First-principles data

HF-induced Si–H bond breaking in the silicon model cluster SiH(SiH3)2–H in water, 4 additional explicit water molecules, 1 M etchant, associative mechanism / r2SCAN-D4/SMD//B3LYP-D4 (remark: this method missed its lab check; no saddle was found, so a constrained structure stands in for it) / Gibbs energy of the first transition state relative to the separated reactants (Si-F forms, 25 °C): 76.0 kJ/mol